Calculated properties

## Mo(HCl)(NH2)Cl4* on the Mo/N-terminated β-Mo2N(001) surface
optB88-vdW//rev-vdW-DF2 results
remark: the same calculation in rev-vdW-DF2 missed its lab check; some starts fell apart, so it may be short-lived
formation energy w.r.t. Mo(s) + HCl(g) + NH3(g) + H2(g): -5.76 eV

## benzene adsorbed on bare monoclinic HfO2(-111), coverage 0.76 × 10¹⁴ cm⁻², molecular state
r2SCAN+rVV10 results
energy cost of deforming the surface to its adsorbed geometry: 0.15 eV
adsorbate strain energy (distortion/interaction analysis): 0.01 eV
adsorbate-surface interaction energy relative to the deformed fragments: -1.09 eV
dispersion component of the adsorption energy from the nonlocal correlation functional: -0.46 eV